[r2SCAN+rVV10] a 6-atom Ta cluster on monolayer MoSe2, lowest heaped or upright form: shortest intracluster Ta–Ta distance = 2.60 Å, closest contact with a surface Se atom = 2.54 Å, sum of the Bader charges of the cluster atoms = 1.97 e, total Hirshfeld spin moment of the cluster = 1.5 μ_B, E_adh (vs. isolated cluster at its as-adsorbed geometry, positive if bound) = 6.37 eV
[r2SCAN+rVV10] Ta_5 cluster on monolayer MoTe2, most stable flat-lying geometry (remark: the flat form isn't level): shortest intracluster Ta–Ta distance = 2.49 Å, closest contact with a surface Te atom = 2.65 Å, sum of the Bader charges of the cluster atoms = 1.52 e, total Hirshfeld spin moment of the cluster = 0.8 μ_B, E_adh (vs. isolated cluster at its as-adsorbed geometry, positive if bound) = 5.85 eV